Calculated properties

## amorphous Fe₀.₆B₀.₂₈Ni₀.₁₂
r²SCAN results
remark: a learned potential made the glass
gravimetric density: 7.339 g/cm³
average coordination number: 11.9
mean bond length ⟨d⟩: 2.407 Å
formation energy: -0.0272 eV atom⁻¹

## amorphous Fe₀.₅₉B₀.₂₁P₀.₂
r²SCAN results
remark: a learned potential made the glass
gravimetric density: 6.603 g/cm³
average coordination number: 11.0
mean bond length ⟨d⟩: 2.414 Å
formation energy: -0.0878 eV atom⁻¹

## amorphous Co₀.₇B₀.₁₈Fe₀.₁₂
r²SCAN results
remark: a learned potential made the glass
gravimetric density: 8.289 g/cm³
average coordination number: 12.3
mean bond length ⟨d⟩: 2.423 Å
formation energy: 0.0293 eV atom⁻¹

## amorphous Al₀.₅₃Hf₀.₂₉Si₀.₁₈O₁.₇₃
r2SCAN+rVV10 results
remark: a learned potential made the glass
gravimetric density: 5.072 g/cm³
Young's modulus E: 131 GPa
avg. CN of cations: 4.98
mean bond length ⟨d⟩: 1.893 Å
formation energy: -3.30 eV atom⁻¹